{"formula": "dried amorphous SiO2, with strained, exposed Si and 1.4 free OH per nm²", "case": "F atom (in F2Hf; bonded to Hf; one of 2 alike) of reacted HfF4 (split into F2Hf (on O) and 2 × F (on Si)), coverage 0.69 per nm²", "xc": "HSE06 ΔSCF on r2SCAN+rVV10 geometries", "remark": "its lab check passed, but had no case like this; one small patch, and a learned potential made the glass; the surface is metastable, as it has a lower form; other products may be lower", "F 1s core ionization energy (relative to the vacuum level of the surface with no adsorbate, calibrated using one experimental peak) [eV]": 690.90}
{"formula": "slab model of the orthorhombic Pca21 Hf₀.₅Zr₀.₅O₂ (011) surface (free-standing, 8 cation layers)", "case": "polar axis along c, alternating Hf and Zr planes, 3 H₂O adsorbed on each surface and 1 H⁺ transferred from the positive to the negative surface per 37 Å² cell", "xc": "PBEsol on r2SCAN+rVV10 geometries", "remark": "not checked against measurements; rough, as the bare film leaves this phase", "cumulative H₂O adsorption energy per cell on the initially bare film (negative if energetically favoured) [eV]": -6.850}
{"formula": "otherwise H-covered Ge(110)", "case": "reaction Sb(CH3)3(g) → Sb(CH3)2* + CH3* (dissociative adsorption) at two bonded surface atoms (bare Ge and bare Ge), 1.36 nm² cell", "xc": "transition-state theory on rev-vdW-DF2//r2SCAN+rVV10", "remark": "r2SCAN+rVV10 missed its lab check on barriers; a higher saddle may lie on the way", "log10 of the rate coefficient in s⁻¹ for crossing the barrier out of the adsorbed state at 300 °C": 0.1, "log10 of the rate coefficient in s⁻¹ for crossing the barrier out of the adsorbed state at 400 °C": 2.0, "log10 of the rate coefficient in s⁻¹ for crossing the barrier out of the adsorbed state at 500 °C": 3.3}
{"formula": "amorphous multicomponent oxide with In, Ga and Zn cations in a mole ratio of 4:2:3", "case": "Ga atom (bonded to 4 O; 3.76 Å from the defect) at an O vacancy holding one H (charge +1; as H on metal; the missing O was bonded to 2 In and 2 Zn; nearest metals In at 2.0 Å, Zn at 2.2 Å, In at 2.3 Å, Zn at 2.6 Å and In at 3.4 Å)", "xc": "r²SCAN", "remark": "not checked against measurements; a learned potential made the glass; without the cell's charged background, about 0.2 eV higher per unit of positive charge; with the core hole its sign may differ", "initial-state Ga 1s core-level shift (CLS) from the mean Ga binding energy in the defect-free film [eV]": -0.28, "defect-induced initial-state shift in the Ga 1s binding energy of the same atom [eV]": 0.07}
{"formula": "SiHOC(CH₃)(CHC(CH₃)(O))* → acac* + SiH* on Mo(110)", "case": "acac: acetylacetonate", "xc": "optB88-vdW//rev-vdW-DF2", "remark": "not checked against measurements", "reaction energy with each species adsorbed separately [eV]": -0.80}
{"formula": "SnAuNa", "sg": "Pnma", "case": "r2SCAN cell and atomic positions, with c > a > b", "xc": "r2SCAN + spin-orbit coupling", "mean Fermi velocity vF [×10⁵ m/s]": 7.65}
{"formula": "antipolar o-HfO₂ (Pbca)", "case": "epitaxially strained to the (101) plane of the polar phase at -2% biaxial strain, in its own lowest-energy orientation", "xc": "HSE06 on r2SCAN+rVV10 geometries", "remark": "not checked against measurements", "highest occupied level relative to that of the polar Pca2_1 film, aligned at the anions [eV]": -0.10, "CBM position referenced to the CBM of the polar Pca21 film, using anion alignment [eV]": -0.19}
{"formula": "rhodium silicide", "sg": "P2₁3", "case": "free-standing [111] nanowire (d = 0.45 nm), modeled as a periodic Rh₅Si₅ cell of 10 atoms", "xc": "r²SCAN", "remark": "partly reconstructed from the ideal cut", "DOS at EF [states/(eV atom)]": 0.370}
{"formula": "the reaction HCOOH* → COOH* + H* on Co(0001)", "xc": "r2SCAN+rVV10//rev-vdW-DF2", "remark": "the same calculation in rev-vdW-DF2 missed its lab check; the barrier may be far too high, as the path may not begin at the reactant's lowest pose", "Ea from the adsorbed reactant [eV]": 0.38, "saddle-point energy with respect to the gaseous reactant [eV]": -0.41}
{"formula": "amorphous multicomponent oxide with In, Ga and Zn cations in a mole ratio of 3:1:1", "case": "O atom (bonded to 3 In and 1 Zn; 3.23 Å from the defect) at an O vacancy (charge +2; the missing O was bonded to 3 In; nearest metals In at 2.1 Å, In at 2.2 Å, In at 2.3 Å, In at 3.2 Å and In at 3.3 Å)", "xc": "HSE06 on r2SCAN geometries", "remark": "such values missed their lab check; a learned potential made the glass", "¹⁷O quadrupole coupling C_Q (eQV_zz/h) [MHz]": -1.70}
{"formula": "O⁻ production by DEA to gas-phase HfO(OH) with Hf(OH) as the neutral fragment", "xc": "B2GP-PLYP-D3(BJ)//ωB97X-D3(BJ)", "remark": "not checked against measurements", "minimum energy thermochemically required for the reaction at 0 K [eV]": 6.12}
{"formula": "gaseous WF5(NCO)⁺", "case": "doublet, cation of: pentafluoro(isocyanato)tungsten", "xc": "ωB97X-D3(BJ)", "largest fluorine–tungsten–nitrogen bond angle [deg]": 180}
{"formula": "rs-Al₀.₇₅Sc₀.₂₅N with 6.25% Zr and 2.08% charge-compensating vacancies on the cation sites", "case": "σ = 0, single SQS configuration, Al₃₂Sc₁₂Zr₃N₄₈", "xc": "HSE06 on r2SCAN+rVV10 geometries", "remark": "this method missed its lab check", "calculated E_gap (counting any defect levels) [eV]": 2.13}
{"formula": "In₂O₃ (cubic, Ia-3) with a substitutional Nb content of 9.5×10²⁰/cm³ (3.12% of In lattice sites)", "case": "periodically repeated neutral dopants, site with 6 O neighbors and point symmetry 2, r2SCAN lattice constants of the pristine host, no SOC", "xc": "HSE06 on r2SCAN geometries", "remark": "not checked against measurements", "calculated energy gap of the pure host crystal [eV]": 2.587}
{"formula": "sulfur-doped P6₃mc GaN with 2.08% substitution on the nitrogen sublattice (9.2×10²⁰ dopant atoms/cm³)", "case": "periodic dopants in the neutral charge state, lattice vectors of the r2SCAN-relaxed undoped host, spin-orbit effects omitted", "xc": "LAK on r2SCAN geometries", "remark": "the same calculation in HSE06 missed its lab check", "optical effective mass along the c axis (undoped host, rigid bands, same electron concentration) [m_0]": 0.390, "Drude effective mass transverse to the c axis of the dopant-free host with the same number of electrons in rigid bands [m_0]": 0.437}
{"formula": "oxidation by aqueous H₂O₂ of the Si–Si bond in silicon modeled as a Si(SiH₃)₃–SiH₃ cluster", "case": "reactants plus 3 explicit H2O, etchant conc. 1 M, multistep oxidative route", "xc": "PBE0-D3(BJ)/SMD//B3LYP-D4", "remark": "this method missed its lab check", "free energy of the pre-reaction complex with respect to the isolated reactants at 25 °C [kJ/mol]": 29.3, "ΔG(INT) vs. separated reactants (bond intact, 25 °C) [kJ/mol]": 97.6, "Gibbs free energy of TS2 (Si–O formation, Si–Si and O–O cleavage, H transfer) relative to the separated reactants at 25 °C [kJ/mol]": 115.2, "Gibbs free energy change from the separated reactants to the product complex at 25 °C [kJ/mol]": -413.7}
{"formula": "gaseous TaCl5(thf)", "case": "name: pentachloro(tetrahydrofuran)tantalum", "xc": "ωB97M-V//ωB97X-D3(BJ)", "remark": "not checked against measurements; far from the other functionals", "vertical IP [eV]": 10.48}
{"formula": "a single Cu adatom on two layers of pseudomorphic Al on Ru(0001)", "xc": "transition-state theory on RPBE with r2SCAN+rVV10's prefactor", "remark": "not checked against measurements; the adatom is metastable, as it's lower once it enters or rearranges the surface; the added element's arrangement is assumed; the prefactor is assumed, and may be tenfold off; only a scale, as the barrier is under 3 kT", "kex per path, adatom ↔ surface atom (T = 25 °C) [s⁻¹]": 2.7e+12, "kex per path, adatom ↔ surface atom (T = 100 °C) [s⁻¹]": 2.7e+12, "kex per path, adatom ↔ surface atom (T = 250 °C) [s⁻¹]": 2.7e+12, "kex per path, adatom ↔ surface atom (T = 400 °C) [s⁻¹]": 2.7e+12}
{"formula": "reaction NH* + O* → OH* + N* on Si-terminated tetragonal WSi₂(112)", "xc": "rev-vdW-DF2", "stretched N-H bond length in the TS geometry (bond breaking) [angstrom]": 1.24, "r(H···O) of the newly forming bond in the transition structure [angstrom]": 1.38, "ν‡ (magnitude of the imaginary frequency, fixed slab) [cm-1]": 1154, "net Bader charge of the adsorbate at the transition state [e]": -2.79, "zero-point energy correction to the forward activation energy [eV]": -0.14}
{"formula": "freestanding (110)-oriented rutile TiO₂ (P42/mnm) film 4 cation layers thick", "case": "2×1 cell, with 2 × (O replaced by 2 F) on each face per 38 Å² cell", "xc": "PBEsol on r2SCAN+rVV10 geometries", "remark": "not checked against measurements; these methods wrongly put other TiO2 phases below rutile", "energy relative to the bulk rutile (P42/mnm) phase and free HF and H2O at 0 K [meV per cation]": -137.5}
{"formula": "Pt(111) (clean surface)", "case": "ordered monolayer of the thiol C18H38S (R-SH → RS* + ½ H2, R = octadecyl)", "xc": "r2SCAN+rVV10 on rev-vdW-DF2 geometries", "remark": "this kind of calculation missed its lab check", "optimal packing density among 3.75, 4.28 and 5 (lowest energy per molecule) [molecules/nm²]": 3.75}
{"formula": "rhodium cluster containing 2 atoms, supported on aluminum(111)", "case": "most stable structure found, including reactions with the surface", "xc": "r2SCAN+rVV10", "remark": "it reacts with the surface, and a lower structure may well be missing", "minimum Rh–Rh distance within the cluster [angstrom]": 2.96, "minimum distance to surface Al atoms [angstrom]": 2.28, "Hirshfeld-partitioned net spin moment on the supported cluster [Bohr magnetons]": 0.0, "cluster–support adhesion energy, E_adh (gas-phase cluster fixed in the adsorbed geometry as reference, positive for binding) [eV]": 9.79}
{"formula": "a-InGaZnO₄", "case": "In atom (bonded to 5 O at 2.06 to 2.26 Å), undefected host, quenched structure no. 1", "xc": "r2SCAN with semicore states", "remark": "such values missed their lab check, which had only other elements; a learned potential made the glass", "C_Q (e²qQ/h) of ¹¹⁵In [MHz]": 334}
{"formula": "zinc-blende AlAs", "sg": "F-43m", "case": "La on Al's site, neutral, 1e20 defects/cm³", "xc": "r2SCAN + T-matrix and Boltzmann transport", "remark": "this method missed its lab check", "average phonon-defect scattering rate at 0.5 THz [ns⁻¹]": 0.46, "average phonon-defect scattering rate at 1 THz [ns⁻¹]": 540, "average phonon-defect scattering rate at 1.5 THz [ns⁻¹]": 36, "average phonon-defect scattering rate at 2 THz [ns⁻¹]": 53, "average phonon-defect scattering rate at 3 THz [ns⁻¹]": 75, "average phonon-defect scattering rate at 4 THz [ns⁻¹]": 70}